Within GGA-PBEsol, WAgCoCu (F-43m) is found to have a Fermi-surface average of v_F of 2.177 10⁵ m/s and a degree of spin polarisation around E_F of -44.48 %.
Within r²SCAN, orthorhombic Ba₂MgZn (Imm2, orthorhombic) (using the Ba₂ZnAl cell parameters) is found to have a Fermi-surface average of v_F of 3.588 10⁵ m/s.